Within DFT (PBEsol), tetragonal PbTiO3 (P4mm) (+2% biaxial strain in the (001) plane) is found to have an ε(0) of 295.3. Experiment gives unstrained PbTiO3 (perovskite, P4mm) a static permittivity of 200 (approximate value).

HgBe3S3Se (P3m1) was studied in DFT (PBEsol) (remark: doubtful), where its ε(0) equals 10.3.